Relaxed structures from a DFT study of these cases:
- C on O's site with added H near the interface of amorphous Al2O3 on bixbyite In2O3(001)
- C on O's site near the interface of amorphous Al2O3 on bixbyite In2O3(001)

They can include metastable forms and reference structures, such as a clean host or a free molecule. Learned potentials proposed many of the starting structures, and made any amorphous part.

A periodic cell (Al44CIn48O137, charge +2), relaxed in HSE06:
230
Lattice="10.1571 0 0 0 10.1571 0 0 0 26.5713" pbc="T T T"
O 6.477 4.028 0.138
O 1.961 4.529 0.256
O 3.876 9.49 0.339
In 2.68 7.791 0.931
In 7.878 2.707 1.089
In 0.089 4.973 1.052
In 7.61 7.773 1.129
In 0.213 9.851 1.053
In 5.293 0.585 1.222
In 2.711 2.809 1.214
In 5.348 5.447 1.241
O 9.309 1.257 2.068
O 1.192 6.448 2.125
O 6.313 9.111 2.112
O 4.194 4.06 2.215
O 4.003 6.808 2.313
O 1.714 9.18 2.389
O 3.665 1.357 2.519
O 8.743 4.151 2.452
O 6.788 6.362 2.503
O 9.072 8.683 2.454
O 6.5 1.749 2.6
O 1.375 3.65 2.659
In 7.82 0.142 3.286
In 2.646 5.264 3.28
In 9.973 2.695 3.632
In 0.479 7.778 3.612
In 5.514 7.782 3.632
In 4.913 2.694 3.718
In 2.663 0.173 3.943
In 7.792 5.246 4.015
O 4.006 8.747 4.734
O 8.74 1.291 4.825
O 1.344 1.717 4.776
O 6.429 3.709 4.785
O 9.104 6.83 4.776
O 6.788 9.214 4.831
O 3.649 4.159 4.878
O 1.725 6.375 4.864
O 4.097 1.355 5.24
O 9.195 4.058 5.225
O 6.318 6.463 5.207
O 1.252 9.127 5.169
In 0.156 0.517 6.147
In 7.759 2.719 6.15
In 2.676 2.719 6.158
In 5.208 4.926 6.174
In 0.144 5.62 6.169
In 2.663 7.807 6.166
In 7.753 7.8 6.157
In 5.216 9.984 6.155
O 6.328 1.379 7.135
O 9.198 9.14 7.138
O 1.254 4.087 7.154
O 4.09 6.46 7.154
O 1.709 1.308 7.5
O 6.781 4.15 7.515
O 8.73 6.393 7.535
O 3.636 9.211 7.532
O 9.09 1.758 7.557
O 3.999 3.688 7.634
O 1.336 6.864 7.639
O 6.409 8.774 7.588
In 7.771 0.188 8.289
In 2.671 5.267 8.343
In 0.421 2.774 8.642
In 5.568 2.739 8.677
In 4.882 7.784 8.677
In 9.939 7.808 8.72
In 2.639 0.194 9.033
In 7.746 5.272 9.038
O 9.08 3.722 9.848
O 6.41 6.834 9.831
O 6.871 1.338 9.855
O 4.047 1.709 9.861
O 1.659 4.225 9.931
O 3.659 6.348 9.91
O 8.682 9.23 9.874
O 1.305 8.788 9.975
O 1.121 1.43 10.14
O 6.322 4.076 10.267
O 9.187 6.476 10.316
O 4.062 9.135 10.279
In 5.362 0.459 11.04
In 2.615 2.794 11.141
In 2.689 7.73 11.168
In 0.003 10.136 11.15
In 7.722 2.781 11.257
In 0.096 4.945 11.287
In 5.234 5.603 11.255
In 7.753 7.782 11.263
O 4.08 4.023 12.161
O 6.33 9.141 12.154
O 9.088 1.433 12.37
O 1.234 6.581 12.373
O 1.926 0.018 12.487
C 2.675 1.055 12.548
O 6.249 1.766 12.559
O 8.69 4.155 12.612
O 6.748 6.389 12.614
O 9.203 8.847 12.581
O 1.287 3.768 12.724
O 3.977 6.899 12.66
In 7.653 0.138 13.372
In 2.682 5.317 13.417
O 3.376 1.151 13.599
In 4.884 2.788 13.826
In 9.979 2.762 13.875
In 5.482 7.725 13.935
In 0.361 7.82 13.928
In 7.821 5.303 14.145
O 3.769 4.228 14.792
O 8.867 6.981 14.821
O 6.954 8.986 14.827
In 2.2 9.665 14.854
O 6.614 3.601 15.061
O 4.142 8.886 15.11
O 8.412 1.225 15.191
O 0.819 1.313 15.219
O 5.527 1.319 15.297
O 9.281 4.123 15.299
O 6.116 6.176 15.309
O 2.188 6.203 15.404
Al 7.001 2.039 15.818
Al 7.969 8.075 15.888
Al 4.663 0.063 16.143
Al 9.688 0.568 16.261
Al 3.042 4.752 16.319
Al 6.007 4.756 16.298
O 1.538 3.741 16.383
O 3.058 0.789 16.457
Al 10.125 4.626 16.728
O 9.249 9.072 16.723
Al 1.807 1.988 16.831
Al 1.689 6.887 16.956
O 4.62 3.995 17.118
O 0.024 6.357 17.198
O 7.461 4.827 17.401
O 7.202 7.645 17.392
O 7.244 2.024 17.559
O 5.589 9.845 17.566
O 0.417 1.168 17.677
O 2.82 5.831 17.798
O 1.445 8.376 17.901
O 9.728 3.86 18.344
Al 9.811 8.155 18.313
Al 7.637 6.287 18.397
O 2.413 2.755 18.48
Al 7.961 3.403 18.457
Al 4.14 3.172 18.61
Al 5.852 8.251 18.571
Al 6.439 0.777 18.747
O 4.109 7.933 18.882
O 6.195 6.536 19.321
Al 2.573 8.671 19.284
Al 0.691 0.711 19.387
O 4.932 1.737 19.355
Al 1.079 3.581 19.407
O 8.921 6.952 19.446
Al 3.396 6.178 19.489
O 6.756 9.374 19.628
O 9.68 9.517 19.553
O 2.384 0.204 19.739
O 6.89 3.873 19.729
O 4.291 4.516 19.711
O 7.668 1.421 20.007
O 0.297 2.208 20.256
O 1.874 4.846 20.316
O 2.096 7.299 20.266
Al 5.955 5.303 20.597
Al 8.19 9.83 20.668
Al 3.933 0.986 20.793
Al 6.519 2.559 20.955
O 4.319 6.3 21.187
Al 8.587 6.792 21.263
O 3.107 2.449 21.524
Al 3.717 4.19 21.467
O 5.546 1.23 21.736
Al 9.317 2.279 21.675
O 7.327 5.678 21.697
Al 1.669 6.158 21.656
O 5.474 3.948 21.816
O 7.9 8.373 21.796
O 3.733 9.51 21.762
O 9.187 0.525 21.997
O 10.062 6.119 22.009
O 7.789 2.95 22.118
Al 4.003 7.735 22.203
O 0.18 3.411 22.576
O 2.551 4.665 22.728
O 2.412 7.355 22.845
O 1.487 0.978 22.935
Al 1.857 2.86 22.857
Al 6.945 4.243 23.104
Al 2.934 0.009 23.201
Al 6.949 8.312 23.348
Al 0.015 0.067 23.405
Al 9.96 4.983 23.429
Al 5.732 1.199 23.489
O 5.231 7.762 23.482
O 0.124 8.567 23.945
O 6.913 10.041 23.97
O 4.108 0.933 24.114
O 6.168 2.746 24.163
O 8.43 4.699 24.17
O 6.133 5.422 24.154
O 7.962 7.405 24.433
Al 1.768 7.709 24.538
O 1.71 3.135 24.627
O 0.886 5.877 24.555
O 2.499 9.362 24.648
O 9.503 1.067 24.763
Al 4.842 6.371 24.895
Al 2.355 4.875 25.148
O 4.137 4.609 25.327
Al 7.492 5.835 25.254
Al 7.937 0.369 25.368
O 3.151 6.827 25.439
Al 9.461 7.797 25.398
Al 0.484 2.259 25.573
Al 5.281 3.279 25.585
Al 3.227 0.487 25.747
O 6.038 6.744 26.283
O 0.891 8.088 26.315
O 8.627 9.172 26.305
O 4.223 2.018 26.423
O 1.593 1.174 26.531
O 6.948 1.188 26.502
O 9.598 3.239 26.54
O 8.8 6.366 26.534

A periodic cell (Al44In48O138), relaxed in r2SCAN:
230
Lattice="10.1571 0 0 0 10.1571 0 0 0 26.5713" pbc="T T T"
O 6.549 4.009 0.065
O 2.03 4.505 0.224
O 3.926 9.456 0.283
In 2.724 7.746 0.888
In 0.137 4.938 1.016
In 0.26 9.812 1.008
In 7.932 2.673 1.068
In 7.647 7.724 1.072
In 5.339 0.552 1.185
In 2.76 2.763 1.18
In 5.38 5.398 1.184
O 9.363 1.213 2.038
O 1.241 6.405 2.088
O 6.352 9.066 2.059
O 4.248 4.007 2.21
O 4.044 6.755 2.261
O 1.757 9.132 2.349
O 8.803 4.105 2.425
O 9.113 8.624 2.406
O 3.698 1.299 2.484
O 6.834 6.303 2.452
O 6.55 1.705 2.567
O 1.421 3.59 2.634
In 7.862 0.079 3.267
In 2.694 5.202 3.272
In 10.028 2.63 3.641
In 0.501 7.712 3.593
In 5.553 7.729 3.587
In 4.952 2.615 3.715
In 2.69 0.102 3.931
In 7.834 5.183 3.985
O 6.485 3.641 4.742
O 4.015 8.641 4.694
O 8.777 1.221 4.805
O 1.39 1.655 4.808
O 1.744 6.282 4.837
O 9.132 6.753 4.755
O 6.818 9.133 4.788
O 3.691 4.063 4.92
O 1.261 9.052 5.141
O 4.129 1.251 5.206
O 9.229 3.969 5.22
O 6.336 6.403 5.157
In 5.269 4.881 6.13
In 0.161 0.429 6.17
In 2.741 2.59 6.231
In 7.772 2.629 6.17
In 0.162 5.513 6.187
In 2.668 7.706 6.156
In 7.771 7.719 6.161
In 5.233 9.87 6.155
O 6.337 1.285 7.089
O 9.186 9.054 7.126
O 1.334 3.974 7.192
O 4.06 6.265 7.182
O 6.712 4.059 7.493
O 8.709 6.269 7.513
O 3.62 9.105 7.472
O 1.7 1.192 7.561
O 9.105 1.667 7.573
O 1.31 6.769 7.602
O 6.396 8.655 7.57
In 7.736 0.108 8.338
In 2.593 5.228 8.447
In 5.385 2.651 8.647
In 0.447 2.615 8.743
In 4.841 7.679 8.705
In 9.912 7.714 8.733
In 2.624 0.049 9.083
In 7.697 5.156 9.056
O 6.718 1.251 9.818
O 9.026 3.584 9.823
O 6.362 6.701 9.793
O 1.294 8.652 9.899
O 8.679 9.142 9.876
O 3.917 1.663 9.958
O 1.647 4.049 9.961
O 3.572 6.289 9.964
O 4.064 9.021 10.19
O 1.173 1.276 10.32
O 6.21 3.975 10.26
O 9.165 6.35 10.294
In 5.239 0.382 11.146
In 7.634 2.647 11.239
In 7.677 7.68 11.198
In 2.58 2.639 11.324
In 0.076 4.789 11.287
In 5.112 5.475 11.313
In 0.061 9.903 11.299
In 2.658 7.764 11.352
O 6.295 9.011 12.111
O 9.058 1.276 12.291
O 3.991 3.952 12.426
O 1.216 6.246 12.397
O 6.73 6.237 12.541
O 6.245 1.73 12.606
O 8.687 4 12.572
O 8.99 8.648 12.597
O 1.249 3.554 12.75
O 3.961 6.782 12.674
O 1.512 9.05 12.691
O 3.886 0.118 12.78
O 3.085 1.346 13.032
In 7.572 0.108 13.36
In 2.565 5.12 13.654
In 0.24 7.587 13.706
In 9.929 2.564 13.846
In 5.529 7.697 13.805
In 4.619 2.544 13.978
In 7.788 5.167 14.044
In 2.513 9.62 14.504
O 7.056 8.913 14.777
O 6.332 3.735 14.864
O 8.989 6.656 14.928
O 0.912 1.054 14.991
O 8.463 1.25 15.107
O 4.35 8.773 15.09
O 3.864 5.436 15.215
O 1.597 7.855 15.235
O 5.69 1.3 15.311
O 2.888 3.063 15.307
O 6.451 6.407 15.309
O 9.022 3.798 15.359
Al 7.124 2.288 15.68
Al 5.476 5.061 15.779
Al 7.941 7.872 15.829
O 1.263 5.187 15.853
Al 9.774 0.488 16.118
Al 4.852 10.114 16.089
O 3.194 0.527 16.32
Al 2.072 1.861 16.423
Al 2.921 4.48 16.547
Al 9.697 5.017 16.535
O 9.244 9.062 16.595
Al 1.53 6.912 16.751
O 4.835 4.09 17.077
O 7.826 5.003 17.32
O 9.95 6.63 17.334
O 0.596 1.17 17.445
O 7.275 7.753 17.443
O 7.27 2.15 17.466
O 5.689 9.862 17.579
O 2.76 5.953 17.694
O 2.285 3.169 17.78
O 1.454 8.409 17.921
O 9.827 3.963 18.195
Al 9.839 8.24 18.23
Al 8.103 3.524 18.267
Al 7.82 6.398 18.384
Al 5.17 3.464 18.613
Al 5.937 8.274 18.576
Al 6.593 0.795 18.66
O 4.194 7.943 18.863
Al 1.176 3.678 19.095
Al 0.806 0.758 19.156
Al 2.633 8.695 19.175
O 5.119 1.814 19.338
Al 3.385 6.213 19.347
O 6.329 6.56 19.311
O 6.779 3.83 19.464
O 9.731 9.643 19.451
O 2.522 0.278 19.602
O 4.345 4.611 19.614
O 8.975 7.105 19.552
O 6.817 9.429 19.653
O 7.808 1.475 19.936
O 0.459 2.268 20.049
O 1.971 4.848 20.204
O 2.192 7.346 20.256
Al 5.949 5.447 20.617
Al 8.292 9.843 20.611
Al 3.998 1.002 20.671
Al 6.559 2.531 20.86
O 4.397 6.338 21.165
Al 3.719 4.181 21.311
Al 8.652 6.83 21.272
Al 9.389 2.309 21.43
O 3.168 2.436 21.443
Al 1.724 6.165 21.57
O 5.621 1.214 21.686
O 5.517 3.951 21.695
O 7.385 5.681 21.663
O 3.781 9.533 21.703
O 7.973 8.412 21.813
O 9.26 0.58 21.919
O 7.868 3.026 21.937
O 10.128 6.111 21.983
Al 4.031 7.764 22.136
O 0.227 3.386 22.456
O 2.594 4.659 22.63
Al 1.903 2.861 22.76
O 2.458 7.342 22.808
O 1.545 0.989 22.9
Al 7.014 4.245 23
Al 2.994 0.031 23.137
Al 0.054 0.091 23.328
Al 6.989 8.314 23.317
Al 5.792 1.185 23.428
Al 10.034 4.939 23.361
O 5.265 7.767 23.445
O 0.168 8.585 23.893
O 6.958 10.033 23.946
O 4.168 0.944 24.07
O 6.252 2.736 24.081
O 8.493 4.665 24.103
O 6.184 5.397 24.085
O 8.003 7.373 24.388
O 1.732 3.154 24.548
O 0.924 5.863 24.521
Al 1.821 7.707 24.476
O 2.573 9.35 24.58
O 9.548 1.058 24.718
Al 4.894 6.362 24.82
Al 2.404 4.868 25.108
Al 7.547 5.785 25.198
Al 7.994 0.355 25.329
O 4.19 4.581 25.27
Al 9.511 7.77 25.332
O 3.197 6.8 25.388
Al 0.537 2.244 25.508
Al 5.348 3.255 25.509
Al 3.289 0.463 25.691
O 6.082 6.715 26.227
O 0.942 8.069 26.258
O 8.673 9.142 26.254
O 4.292 2 26.378
O 1.656 1.159 26.463
O 6.999 1.173 26.46
O 9.653 3.208 26.499
O 8.855 6.326 26.479

A periodic cell (Al44In48O138), relaxed in r2SCAN:
230
Lattice="10.1571 0 0 0 10.1571 0 0 0 26.5713" pbc="T T T"
O 6.598 4.072 0.003
O 2.037 4.498 0.228
O 3.949 9.456 0.258
In 2.736 7.758 0.895
In 0.157 4.955 1.029
In 0.279 9.823 1.006
In 7.957 2.699 1.059
In 7.673 7.741 1.086
In 5.356 0.56 1.176
In 2.782 2.77 1.185
In 5.41 5.42 1.199
O 9.39 1.24 2.007
O 6.375 9.088 2.046
O 1.274 6.428 2.071
O 4.281 4.014 2.179
O 4.07 6.771 2.262
O 1.791 9.156 2.33
O 8.83 4.122 2.408
O 6.864 6.321 2.443
O 9.144 8.648 2.39
O 3.73 1.313 2.464
O 6.579 1.73 2.537
O 1.453 3.62 2.626
In 7.896 0.109 3.252
In 2.731 5.223 3.269
In 10.077 2.649 3.638
In 0.54 7.741 3.582
In 5.58 7.756 3.584
In 4.994 2.639 3.698
In 2.724 0.136 3.925
In 7.88 5.213 3.974
O 6.53 3.672 4.705
O 9.174 6.783 4.727
O 4.053 8.678 4.691
O 8.826 1.247 4.779
O 1.455 1.698 4.808
O 1.79 6.314 4.819
O 6.858 9.165 4.767
O 3.744 4.094 4.887
O 6.379 6.441 5.138
O 1.304 9.082 5.122
O 4.184 1.274 5.174
O 9.28 4.001 5.195
In 0.219 0.466 6.145
In 7.822 2.664 6.132
In 5.315 4.916 6.098
In 2.711 7.746 6.138
In 7.821 7.755 6.135
In 5.287 9.905 6.133
In 0.213 5.545 6.16
In 2.848 2.623 6.256
O 6.401 1.316 7.043
O 9.239 9.091 7.107
O 1.389 4.013 7.16
O 4.112 6.303 7.159
O 6.791 4.111 7.432
O 1.754 1.22 7.545
O 9.158 1.71 7.536
O 8.771 6.309 7.481
O 3.674 9.138 7.486
O 1.365 6.817 7.583
O 6.447 8.694 7.555
In 7.802 0.147 8.288
In 2.642 5.273 8.403
In 5.36 2.721 8.512
In 0.505 2.651 8.681
In 4.884 7.725 8.672
In 9.963 7.755 8.705
In 7.75 5.187 8.992
In 2.657 0.072 9.066
O 6.786 1.292 9.748
O 9.097 3.614 9.787
O 6.407 6.744 9.751
O 3.999 1.651 9.93
O 1.69 4.112 9.919
O 3.626 6.33 9.943
O 1.335 8.686 9.919
O 8.735 9.201 9.877
O 6.291 3.988 10.202
O 1.225 1.32 10.302
O 9.191 6.384 10.26
O 4.087 9.052 10.255
In 5.349 0.392 11.017
In 7.735 2.651 11.142
In 7.729 7.73 11.137
In 2.633 2.697 11.2
In 0.079 4.812 11.238
In 5.21 5.518 11.202
In 2.678 7.762 11.328
In 0.138 9.935 11.299
O 6.311 9.057 12.107
O 9.143 1.296 12.325
O 4.11 3.969 12.288
O 1.23 6.284 12.322
O 6.368 1.656 12.502
O 6.769 6.304 12.495
O 8.7 4.016 12.597
O 9.044 8.663 12.593
O 3.495 1.269 12.668
O 1.287 3.578 12.696
O 3.984 6.761 12.687
O 1.612 9.066 12.781
In 7.671 0.073 13.354
In 2.665 5.139 13.397
O 2.53 1.349 13.727
In 4.938 2.574 13.708
In 0.23 7.523 13.677
In 5.564 7.738 13.739
In 9.951 2.603 13.846
In 7.744 5.223 14.017
O 2.952 2.433 14.649
In 2.372 9.483 14.732
O 6.364 3.746 14.833
O 7.072 8.889 14.782
O 4.375 9.074 14.795
O 8.923 6.669 14.967
O 8.433 1.185 15.136
O 3.664 4.921 15.167
O 6.187 6.339 15.239
O 0.828 1.066 15.258
O 5.716 1.402 15.322
O 1.572 7.657 15.292
O 8.921 3.697 15.431
Al 7.212 2.35 15.694
Al 5.347 4.934 15.727
Al 7.983 7.934 15.88
Al 4.864 0.057 16.043
O 1.163 5.039 16.087
Al 9.633 0.509 16.276
O 3.171 0.418 16.529
Al 1.931 1.616 16.648
Al 9.592 4.901 16.643
Al 2.817 4.534 16.718
O 9.181 9.059 16.739
Al 1.397 6.824 16.851
O 4.744 4.029 17.102
O 7.782 4.904 17.381
O 9.821 6.577 17.394
O 7.185 7.655 17.399
O 7.267 2.101 17.482
O 5.707 9.829 17.512
O 0.487 1.08 17.658
O 2.226 3.088 17.693
O 2.781 5.997 17.73
O 1.368 8.344 17.964
O 9.77 3.864 18.271
Al 9.769 8.189 18.344
Al 8.054 3.432 18.366
Al 7.765 6.344 18.381
Al 5.903 8.248 18.541
Al 6.55 0.758 18.648
Al 5.128 3.422 18.642
O 4.163 7.967 18.855
Al 1.119 3.597 19.143
Al 2.586 8.667 19.181
O 5.055 1.755 19.319
O 6.256 6.507 19.287
Al 0.728 0.675 19.355
Al 3.444 6.247 19.392
O 6.712 3.787 19.498
O 4.276 4.571 19.622
O 8.882 7.07 19.584
O 6.777 9.393 19.634
O 9.683 9.553 19.593
O 2.461 0.232 19.652
O 7.753 1.449 19.93
O 0.435 2.229 20.153
O 1.887 4.793 20.183
O 2.177 7.303 20.257
Al 5.929 5.432 20.643
Al 3.988 0.955 20.694
Al 8.206 9.826 20.671
Al 6.54 2.508 20.893
O 4.397 6.359 21.139
Al 3.701 4.117 21.313
Al 8.614 6.82 21.318
O 3.151 2.391 21.446
Al 9.381 2.304 21.539
Al 1.696 6.119 21.575
O 5.614 1.186 21.695
O 5.484 3.934 21.701
O 7.361 5.656 21.667
O 3.765 9.513 21.712
O 7.906 8.397 21.838
O 7.849 3.026 21.943
O 9.198 0.573 21.965
O 10.099 6.095 21.997
Al 4.011 7.749 22.163
O 0.214 3.385 22.524
O 2.579 4.642 22.586
Al 1.894 2.846 22.782
O 2.434 7.317 22.805
O 1.513 0.971 22.875
Al 6.995 4.238 23.029
Al 2.964 0.02 23.14
Al 0.036 0.071 23.352
Al 5.772 1.172 23.449
Al 10.007 4.944 23.401
Al 6.958 8.3 23.369
O 5.237 7.763 23.463
O 0.145 8.561 23.881
O 6.941 10.029 23.966
O 4.14 0.945 24.054
O 6.234 2.736 24.066
O 8.465 4.651 24.119
O 6.167 5.406 24.076
O 7.991 7.343 24.395
O 0.929 5.839 24.522
Al 1.804 7.694 24.49
O 1.77 3.136 24.555
O 2.551 9.344 24.578
O 9.554 1.063 24.724
Al 4.881 6.353 24.837
Al 2.41 4.867 25.131
Al 7.513 5.75 25.248
Al 7.995 0.368 25.34
O 4.189 4.576 25.254
Al 9.49 7.763 25.342
O 3.184 6.789 25.384
Al 0.555 2.25 25.52
Al 5.359 3.265 25.514
Al 3.289 0.467 25.692
O 6.066 6.726 26.221
O 0.936 8.057 26.24
O 8.665 9.149 26.241
O 6.998 1.221 26.435
O 4.307 2.007 26.362
O 1.673 1.159 26.455
O 9.668 3.237 26.474
O 8.853 6.327 26.483
